Pt₂Ca₂Mg (Immm, no. 71) by r2SCAN → electronic density of states near the Fermi level (within about 0.2 eV) 0.391 states/eV per atom, Drude plasma energy ħω_p averaged over directions 5.035 eV, direction-averaged ρλ 14.61 10⁻¹⁶ Ω m²
InV₄MgN₂ (P6̄m2, no. 187) by r2SCAN → electronic density of states near the Fermi level (within about 0.2 eV) 0.717 states/eV per atom
IrLa (P6₃/mmc, no. 194) by r2SCAN → electronic density of states near the Fermi level (within about 0.2 eV) 0.351 states/eV per atom, mean Fermi speed 4.855 10⁵ m/s
Al₃MoTi₄ (I4/mmm, no. 139) by PBEsol → electronic density of states near the Fermi level (within about 0.2 eV) 0.812 states/eV per atom, arithmetic mean of the Voigt and Reuss shear moduli 48.19 GPa, aggregate Young's modulus Y (VRH) 129.4 GPa, elastic stiffness constant C11 230.2 GPa, elastic stiffness constant C12 51.96 GPa, elastic stiffness constant C13 129.7 GPa
Al₃RhPtRu (Amm2, no. 38) by BLYP → electronic density of states near the Fermi level (within about 0.2 eV) 0.380 states/eV per atom
marcasite-type RuN₂ by SCAN → electronic density of states near the Fermi level (within about 0.2 eV) 0.343 states/eV per atom
InAgZr₂ (P4/mmm, no. 123) by HISS → electronic density of states near the Fermi level (within about 0.2 eV) 0.723 states/eV per atom, mean Fermi speed 3.726 10⁵ m/s
CuRu₃Si₂ (P4/mmm, no. 123) by r2SCAN → electronic density of states near the Fermi level (within about 0.2 eV) 0.734 states/eV per atom, Drude plasma energy ħω_p averaged over directions 5.958 eV, intraband plasma energy for polarisation parallel to the basal plane 6.767 eV, ħω_p,c 3.861 eV, direction-averaged ρλ 7.827 10⁻¹⁶ Ω m², resistivity–mean free path product in the basal plane 6.223 10⁻¹⁶ Ω m²
Au₂SrAs₂ (I4/mmm, no. 139) by LDA → electronic density of states near the Fermi level (within about 0.2 eV) 0.338 states/eV per atom
NiSi (Immm, no. 71) by PBEsol → electronic density of states near the Fermi level (within about 0.2 eV) 0.512 states/eV per atom, mean Fermi speed 4.364 10⁵ m/s
IrCuHf₂ (Fm3̄m, no. 225) by r²SCAN-L → electronic density of states near the Fermi level (within about 0.2 eV) 0.673 states/eV per atom
Al₅Sr (F4̄3m, no. 216) by r2SCAN (remark: doubtful) → electronic density of states near the Fermi level (within about 0.2 eV) 0.527 states/eV per atom